Task: estimate the HSE06-D3(BJ)//r2SCAN+rVV10 result for the reaction O-[C3H9Si]* + SiH(NMe2)3 → O-SiH(NMe2)2* + [C3H9Si]NMe2 (SiH(NMe2)3 = tris(dimethylamino)silane) at a full inhibitor layer of (dimethylamino)trimethylsilane (bound by SiMe3(NMe2) + H* → SiC3H9* + C2H7N; 2.8 per nm²), less one molecule per cell, on non-crystalline SiO₂ with 4.1 surface OH groups per square nanometer (1.45 nm² surface unit cell) (remark: not checked against measurements; one patch of a glass that a learned potential made; the slab has a lower form).
Answer: apparent barrier (transition state vs. separated reactants) 1.80 eV, ΔE‡ (from the adsorbed state) 2.57 eV, reaction energy from the separated reactants to the adsorbed products -0.33 eV and energy of the separated products relative to the separated reactants 0.09 eV

Task: estimate the ωB97M-V//r2SCAN+rVV10 result for the reaction O-H* + HfCp(NMe2)3 → O-Hf(C5H5)(NMe2)2* + HNMe2 (HfCp(NMe2)3 = (cyclopentadienyl)tris(dimethylamido)hafnium) at a full inhibitor layer of benzenethiol (bound by PhSH + OH* → C6H5S* + H2O; 4.2 per nm²), less one molecule per cell, on non-crystalline HfO₂ with 6.7 surface OH groups per square nanometer (1.19 nm² surface unit cell) (remark: not checked against measurements; a surface atom is drawn up, over an unknown barrier; from a constrained structure, not a true saddle; one patch of a glass that a learned potential made; the true top may be higher).
Answer: apparent barrier (transition state vs. separated reactants) -0.23 eV, ΔE‡ (from the adsorbed state) 0.86 eV and transition-state destabilization by the inhibitor (positive if raised), inhibited minus uninhibited surface at their respective best sites 1.58 eV

Q: What does optB88-vdW//r2SCAN+rVV10 give for the reaction Ru(dmbd)(CO)3 → Ru(dmbd)(CO)2* + CO (Ru(dmbd)(CO)3 = tricarbonyl(2,3-dimethylbutadiene)ruthenium) at a full inhibitor layer of acetylacetone (enol) (bound by Hacac + NH2* → C5H7O2* + NH3; 3.4 per nm²), less one molecule per cell, on amorphous Si3N4 with 4.3 NH2 and 4.3 NH per nm² (1.16 nm² cell) (remark: not checked against measurements; a higher saddle may lie on the way; a spectator ligand has slipped on or left its metal; from a constrained structure, not a true saddle; its edge-sharing tetrahedra may be unusually reactive; one patch of a glass that a learned potential made; the constraint may raise the top; the slab has a lower form; the true top may be higher)?
A: The apparent barrier (transition state vs. separated reactants) is 2.70 eV, the ΔE‡ (from the adsorbed state) is 3.78 eV and the transition-state destabilization by the inhibitor (positive if raised), inhibited minus uninhibited surface at their respective best sites is 1.94 eV.

Task: estimate the rev-vdW-DF2//r2SCAN+rVV10 result for the reaction [C4H10O3Si]H* + MoCl5 → [C4H10O3Si]MoCl4* + HCl at a full inhibitor layer of butyltrihydroxysilane (bound by Si(nBu)(OH)3 → SiC4H11O3* + ½ H2; 5.4 per nm²), less one molecule per cell, on bare W(110) (1.48 nm² cell) (remark: not checked against measurements; an unconfirmed saddle; the reference layer relaxed to a lower form).
Answer: apparent barrier (transition state vs. separated reactants) -0.79 eV

Task: estimate the optB88-vdW//r2SCAN+rVV10 result for the reaction MoO2Br2 → MoO2Br* + Br* at a full inhibitor layer of bis(dimethylamino)dimethylsilane (bound by SiMe2(NMe2)2 → SiC6H17N2* + ½ H2; 2.0 per nm²) on bare Mo(110) (1.54 nm² cell) (remark: not checked against measurements; from a constrained structure, not a true saddle; the inhibitors move aside, over an unknown barrier; the top may be a constrained point on the way into the layer).
Answer: apparent barrier (transition state vs. separated reactants) -1.21 eV

Task: estimate the HSE06-D3(BJ)//r2SCAN+rVV10 result for the reaction O-H* + MoOF4 → O-MoOF3* + HF at a full inhibitor layer of bis(dimethylamino)dimethylsilane (bound by SiMe2(NMe2)2 + H* → SiC4H12N* + C2H7N; 1.8 per nm²) on amorphous Al2O3 with 7.2 OH per nm² (1.11 nm² cell) (remark: not checked against measurements; a higher saddle may lie on the way; one patch of a glass that a learned potential made; the slab has a lower form).
Answer: apparent barrier (transition state vs. separated reactants) -0.84 eV, ΔE‡ (from the adsorbed state) 0.54 eV and transition-state destabilization by the inhibitor (positive if raised), inhibited minus uninhibited surface at their respective best sites 0.48 eV

Task: estimate the rev-vdW-DF2//r2SCAN+rVV10 result for the reaction Ru(EtCp)2 → C14H17Ru* + H* (by C-H scission; Ru(EtCp)2 = bis(ethylcyclopentadienyl)ruthenium) at a full inhibitor layer of diethyl disulfide (bound by Et2S2 → 2 C2H5S*; 2.5 per nm²) on bare Ru(0001) (1.57 nm² cell) (remark: not checked against measurements; an unconfirmed saddle; the inhibitors move aside, over an unknown barrier).
Answer: apparent barrier (transition state vs. separated reactants) 0.50 eV, ΔE‡ (from the adsorbed state) 0.99 eV and transition-state destabilization by the inhibitor (positive if raised), inhibited minus uninhibited surface at their respective best sites 2.33 eV

Task: estimate the optB88-vdW//r2SCAN+rVV10 result for the reaction O-H* + Ru(EtCp)2 → O-Ru(EtCp)* + EtCpH (Ru(EtCp)2 = bis(ethylcyclopentadienyl)ruthenium) at a full inhibitor layer of aniline (bound by aniline + OH* → C6H6N* + H2O; 2.7 per nm²), less one molecule per cell, on non-crystalline TiO₂ with 4.1 surface OH groups per square nanometer (1.46 nm² surface unit cell) (remark: not checked against measurements; an unconfirmed saddle; one patch of a glass that a learned potential made).
Answer: apparent barrier (transition state vs. separated reactants) 0.45 eV, ΔE‡ (from the adsorbed state) 1.85 eV and transition-state destabilization by the inhibitor (positive if raised), inhibited minus uninhibited surface at their respective best sites 0.42 eV